First-principles data

Task: estimate the r²SCAN+rVV10 with HSE06 band edges result for a Sb interstitial (Sb_i) in In2AlSb3 [I-4m2].
Answer: transition level above valence band (+2/+1) 0.05 eV, transition level below conduction band (+2/+1) 0.88 eV, transition level above valence band (0/-1) 0.75 eV and transition level below conduction band (0/-1) 0.19 eV

Q: What does hybrid DFT (HSE06) give for a pair made of Si substituting for B and Si substituting for B (Si_B–Si_B) in zinc-blende BN (remark: shallow levels aren't counted)?
A: The highest stable charge is 2 e and the lowest stable charge is 0 e.